{"compound": "reactant complex of the gas-phase protolysis MoH2Cp2 + CH3CH(CH3)OH → MoH(CH3CH(CH3)O)Cp2 + H2", "system": "2S+1 = 1", "method": "ωB97X-D3(BJ)", "Mo-H distance (bond that the reaction breaks) [Å]": 1.68, "Mo-H Mayer bond order (bond that the reaction breaks)": 0.82, "H-O distance (bond that the reaction breaks) [Å]": 0.98, "H-O Mayer bond order (bond that the reaction breaks)": 0.92, "Mo-O distance (bond that the reaction forms) [Å]": 3.70, "Mo-O Mayer bond order (bond that the reaction forms)": 0.00}
{"compound": "isolated Ga adatom on Cu(110)", "method": "RPBE", "remark": "the same calculation in r2SCAN+rVV10 missed its lab check on barriers", "hopping diffusion barrier in the easiest direction [eV]": 0.204, "hopping diffusion barrier in the second easiest direction [eV]": 0.667, "barrier for exchange with a surface atom [eV]": 0.250}
{"compound": "additional C atom in a-Mo2C", "system": "average over simulation cells, zero-point energy not included", "method": "r2SCAN meta-GGA", "remark": "not checked against measurements; a most stable site has a host atom moved to another place, and a lower one may have been missed; a learned potential made the glass", "solution energy at the most stable site (per atom, from diamond) [eV]": -0.32}
{"compound": "the aqueous equilibrium [Pt(C2H4NO2)(H2O)2]⁺ + C2H4NO2⁻ ⇌ [Pt(C2H4NO2)2] + 2 H2O", "system": "ligand, in any protonation state: glycinate", "method": "r2SCAN-D4/SMD//B3LYP-D4 with 12 explicit outer waters", "remark": "the same calculation in ωB97M-V/SMD missed its lab check; the method's mean absolute error on like measurements is 2.9 log units", "log10 of the binding constant at 25 °C": 13.2}
{"compound": "the aqueous cleavage of the Al-N bond of AlF2(H2O)-NHAl(OH)2(H2O) (a cluster model of AlN) by H3PO4", "system": "3 further explicit waters, etchant at 1 mol/L, a path on which the metal first binds the new group", "method": "PBE0-D3(BJ)/SMD//B3LYP-D4", "remark": "this method missed its lab check; no saddle was found, so a constrained structure stands in for it; includes the metal's uptake of water; the metal may hold too few waters; forms with a further bridge, which can be much lower, were left out", "Gibbs energy of the second transition state relative to the separated reactants (Al-N breaks, 25 °C) [kJ/mol]": 9.0}
{"compound": "transfer of one hydrogen atom from CH3OH* to the surface, leaving CH3O*, on Ir(111) initially covered with 1.9 EtCp groups/nm²", "system": "1.61 nm² of surface per periodic cell", "method": "RPBE//rev-vdW-DF2", "remark": "any barrier to entering the layer is left out", "energy of the transition state relative to the gas-phase reactant [eV]": 1.17}
{"compound": "α-cristobalite SiO2(101) with 2.4 OSiMe3 and 2.4 OH per nm²", "system": "F atom (in C5H5F3O2; bonded to C; one of 3 alike) of reacted trifluoroacetylacetone (enol) (turned into C6H8F3O2 (with CH3 from the slab, on Si)), coverage 0.61 per nm²", "method": "PBEsol ΔSCF on r2SCAN+rVV10 geometries", "remark": "its lab check passed, but had no case like this; one of several forms of this termination; other products may be lower", "core-level F 1s binding energy (from the vacuum level of the adsorbate-free surface, calibrated to one measured line) [eV]": 692.58}
{"compound": "reaction cyclo[CH2CH2CHCHCH]* → CpH* + H* on Al/Cu-terminated η2-CuAl(001) (axes b < c < a)", "method": "RPBE//rev-vdW-DF2", "activation barrier from the adsorbed reactant [eV]": 1.20}